Calculated properties

According to transition-state theory on HSE06-D3(BJ)//r2SCAN+rVV10, the reaction Zr-O-H* + Ti(OMe)4 → Zr-O-Ti(OMe)3* + MeOH (next cycle's ligand exchange; following O-H* + ZrCl4 → O-ZrCl3* + HCl and then O-ZrCl3* + H2O → O-ZrCl2(OH)* + HCl and then O-ZrCl2(OH)* + H2O → O-ZrCl(OH)2* + HCl and then O-ZrCl(OH)2* + H2O → O-Zr(OH)3* + HCl; the grafted Zr is bonded to one O and one OH of the surface) on OH-terminated α-cristobalite SiO2(101) with 4.9 OH nm⁻² as single silanols (1.63 nm² cell) (remark: r2SCAN+rVV10 missed its lab check on barriers; the products lie above the transition state) has a common logarithm of the rate coefficient in s⁻¹ for reaction from the adsorbed state at T = 100 °C of 3.2, a common logarithm of the rate coefficient in s⁻¹ for reaction from the adsorbed state at T = 200 °C of 5.3, a common logarithm of the rate coefficient in s⁻¹ for reaction from the adsorbed state at T = 300 °C of 6.7 and a common logarithm of the rate coefficient in s⁻¹ for reaction from the adsorbed state at T = 400 °C of 7.7.
According to transition-state theory on HSE06-D3(BJ)//r2SCAN+rVV10, the reaction N-H* + Ti(OMe)4 → N-Ti(OMe)3* + MeOH (first ligand exchange) on β-Si3N4(0001) terminated with 6.0 NH2 and 6.0 NH groups per nm² (1.50 nm² cell) (remark: r2SCAN+rVV10 missed its lab check on barriers; the products lie above the transition state) has a common logarithm of the rate coefficient in s⁻¹ for reaction from the adsorbed state at T = 100 °C of 6.0, a common logarithm of the rate coefficient in s⁻¹ for reaction from the adsorbed state at T = 200 °C of 7.5, a common logarithm of the rate coefficient in s⁻¹ for reaction from the adsorbed state at T = 300 °C of 8.6 and a common logarithm of the rate coefficient in s⁻¹ for reaction from the adsorbed state at T = 400 °C of 9.3.